crystal	system	method	remark	result
gaseous SiH3(NEt2)	name: (diethylamino)silane	r²SCAN-D4//ωB97X-D3(BJ)	not checked against measurements	VIE 8.01 eV; first adiabatic ionization energy 7.59 eV
gaseous Cu(nacnac)(CO)	name: carbonyl(N,N'-dimethyl-2,4-pentanediiminato)copper	PBE0-D3(BJ)//ωB97X-D3(BJ)	not checked against measurements	VIE 6.72 eV; first adiabatic ionization energy 6.62 eV
gaseous La(OH)	name: hydroxolanthanum	r²SCAN-D4//ωB97X-D3(BJ)	not checked against measurements; not a one-electron transition, so may not be a spectrum's first strong band	VIE 5.34 eV
gaseous SiMe3(nPr)	name: trimethyl(propyl)silane	ωB97M-V//ωB97X-D3(BJ)	not checked against measurements	VIE 9.84 eV; first adiabatic ionization energy 8.78 eV